| compound | space group | method | mean atomic volume [Å³ per atom] |
|---|---|---|---|
| InGa$_{2}$AlAs$_{4}$ (indium gallium aluminum arsenide) | P-42m | PBEsol | 24.1 |